Task: estimate the DFT (r2SCAN) result for a neutral Al vacancy in TiAlV2C4 (P-1) (32-atom cell).
Answer: average outward displacement of the defect's nearest neighbors 0.037 angstrom and largest host-atom relaxation distance 0.103 angstrom

Q: What does DFT (r2SCAN) give for a neutral Pd monovacancy in MnPd$_2$Ga (No. 139) (32-atom cell)?
A: The average outward displacement of the defect's nearest neighbors is -0.038 angstrom and the largest host-atom relaxation distance is 0.093 angstrom.